First-principles data

FeAuF6 (space group R-3) | r2SCAN+U | electron mass m* in the basal (ab) plane 5.0 m_0 | me* along c 2.1 m_0
TiIr4Zn3 (space group I4/mmm) | r2SCAN meta-GGA | B0 241 GPa
Sc5NbRu6 (space group Immm) | r2SCAN meta-GGA | 11 component of the elastic stiffness tensor in Voigt notation 264 GPa | 12 component of the elastic stiffness tensor in Voigt notation 95.7 GPa | 13 component of the elastic stiffness tensor in Voigt notation 144 GPa | 22 component of the elastic stiffness tensor in Voigt notation 305 GPa | 23 component of the elastic stiffness tensor in Voigt notation 97.8 GPa | 33 component of the elastic stiffness tensor in Voigt notation 265 GPa
Ca5AuSi2 (space group I4/mcm) | r2SCAN meta-GGA | modulus of elasticity in shear 25.2 GPa | elastic modulus (E) 63.2 GPa | negative ratio of transverse to axial strain 0.25 | D_calc 3.45 g/cm^3 | bulk modulus (K) 42.2 GPa | universal anisotropy index A^U 0.48
Ba3CrHf2O9 (space group C2/m) | r2SCAN+U | electron effective mass along b 0.74 m_0 | electron m* at 20° relative to [101] 1.1 m_0
MnTiO3 (space group R-3c) | r2SCAN+U shifted to the HSE06 gap | direct absorption onset at α = 1 μm⁻¹ 3.31 eV | theoretical offset of the absorption onset above the band gap 0.09 eV | direct absorption onset at α = 10 μm⁻¹ 3.52 eV | absorption coefficient at 589 nm from direct transitions 0.00 per μm | ideal PCE at 0.5 μm absorber thickness (direct transitions only) 2.2 %
V12Rh3Si (space group Pmmm) | r2SCAN meta-GGA (remark: metallic, and in good metals electrons carry most of the heat) | bulk/shear modulus ratio 2.02 | speed of sound (longitudinal) 7.13 km s⁻¹ | transverse acoustic velocity 3.89 km s⁻¹ | average sound speed v_avg 4.34 km s⁻¹ | Debye temperature (ΘD) 547 K | minimum lattice thermal conductivity κ_min 1.5 W m⁻¹ K⁻¹
BaCuFeAmO5 (space group P4mm) | r2SCAN+U | atomic volume 13 Å³ per atom
NbPdAu2 (space group P4/mmm) | r2SCAN meta-GGA | mean Nb Bader volume 14.1 Å³ | mean Pd Bader volume 15.6 Å³ | mean Au Bader volume 18.6 Å³
Sc2Ir5InSi2 (space group P4/mbm) | r2SCAN meta-GGA | electron occupation of the 3d subshell per scandium atom 1.8 | centre of gravity of the occupied Sc 3d states with respect to the Fermi energy -2.91 eV | electron occupation of the 5d subshell per iridium atom 8.1 | centre of gravity of the occupied Ir 5d states with respect to the Fermi energy -3.30 eV | electron occupation of the 5s subshell per indium atom 1.1 | centre of gravity of the occupied In 5s states with respect to the Fermi energy -7.00 eV
BaHf15O31 (space group P1) | r2SCAN meta-GGA | heat of formation -3.7 eV/atom
NaBaScSi2O7 (space group P21/m) | r2SCAN meta-GGA | modulus of elasticity in shear 47.3 GPa | elastic modulus (E) 122 GPa | negative ratio of transverse to axial strain 0.29 | D_calc 3.87 g/cm^3 | bulk modulus (K) 94.6 GPa | universal anisotropy index A^U 1.2
Zr6NbIr5 (space group Cmmm) | r2SCAN meta-GGA | absorption cross section per unit volume of a small sphere in water from 400 to 700 nm 14 μm²/μm³ | absorption cross section per unit volume of a small sphere in water from 700 to 1350 nm 4.0 μm²/μm³
Mo3Ni3C (space group Fd-3m) | r2SCAN meta-GGA | electron occupation of the 4d subshell per molybdenum atom 5.2 | centre of gravity of the occupied Mo 4d states with respect to the Fermi energy -3.06 eV | electron occupation of the 3d subshell per nickel atom 8.7 | centre of gravity of the occupied Ni 3d states with respect to the Fermi energy -2.32 eV | electron occupation of the 2p subshell per carbon atom 3.2 | centre of gravity of the occupied C 2p states with respect to the Fermi energy -4.83 eV
PbCdZnF6 (space group P-31c) | r2SCAN meta-GGA | m* of holes parallel to the (001) plane 1.5 m_0 | effective hole mass along the crystallographic c axis 1.1 m_0
Cs2TiSeS2 (space group Cmcm) | r2SCAN+rVV10 | electron occupation of the 5p subshell per cesium atom 6.0 | centroid of the occupied Cs 5p PDOS (E_VBM = 0) -7.98 eV | electron occupation of the 3d subshell per titanium atom 2.6 | electron occupation of the 4p subshell per selenium atom 4.9 | centroid of the occupied Se 4p PDOS (E_VBM = 0) -1.20 eV | electron occupation of the 3p subshell per sulfur atom 4.9